DFT results

* amorphous In-Zn-O with In:Zn = 2:1, In atom (with a share of the trapped electrons; neighbours O at 2.11, 2.17 and 2.18 Å; nearest metal In at 2.99 Å; 1.66 Å from the defect) at an O vacancy (charge 0; the missing O was bonded to 4 In; nearest metals In at 1.7 Å, In at 2.4 Å, In at 2.5 Å, In at 2.8 Å and Zn at 3.7 Å): HSE06 on r2SCAN geometries (remark: such values missed their lab check, which had only other elements; a learned potential made the glass; includes a lasting rearrangement of the glass; the sign means little, as η is near 1) ¹¹⁵In NMR quadrupolar coupling parameter C_Q -319 MHz, EFG asymmetry parameter η 0.89
* amorphous In-Ga-O with In:Ga = 1:5, In atom (bonded to 5 O; 3.94 Å from the defect) at an O vacancy holding two H (charge 0; as two H on metals; the missing O was bonded to 3 Ga; nearest metals Ga at 1.9 Å, Ga at 2.0 Å, Ga at 2.1 Å, Ga at 3.7 Å and Ga at 3.9 Å): r2SCAN (remark: such values missed their lab check, which had only other elements; a learned potential made the glass) ¹¹⁵In NMR quadrupolar coupling parameter C_Q 101 MHz, EFG asymmetry parameter η 0.57
* amorphous In-Ga-O with In:Ga = 3:1, In atom (bonded to 6 O; 3.95 Å from the defect) at an O vacancy (charge 0; the missing O was bonded to 4 In; nearest metals In at 1.7 Å, In at 2.3 Å, In at 2.6 Å, In at 2.7 Å and Ga at 2.9 Å): LAK on r2SCAN geometries (remark: such values missed their lab check, which had only other elements; a learned potential made the glass; it may ionize in a larger cell) ¹¹⁵In NMR quadrupolar coupling parameter C_Q 166 MHz
* a-InGaZnO (In:Ga:Zn = 2:3:1), In atom (bonded to 5 O at 2.07 to 2.18 Å), defect-free quenched configuration #7: LAK on r2SCAN geometries (remark: such values missed their lab check, which had only other elements; a learned potential made the glass) ¹¹⁵In NMR quadrupolar coupling parameter C_Q -128 MHz